Simulation summary

Q: What does PBEsol give for the (10-10) facet of BaGdO3 (space group R-3c) (d_slab = 3.6 Å) (remark: doubtful: the cells may differ in a second way, such as a distortion that only some of them made, so their differences needn't come from the stated change)?
A: The work function is 4.27 eV.

Q: What does PBEsol give for the (010) facet of Hf3P (space group Cmcm) (d_slab = 10.2 Å)?
A: The work function is 4.11 eV.

Task: estimate the r2SCAN result for the (100) facet of Fe5Co3 (space group I4/mmm) (d_slab = 7.9 Å).
Answer: work function 4.87 eV

In experiments on ScB2 (P6/mmm), the work function is 2.9 eV (Richardson constant 4.6, thermionic emission).
Task: estimate the r2SCAN result for the (10-11) facet of AlB2-type scandium diboride (d_slab = 8.5 Å).
Answer: work function 3.85 eV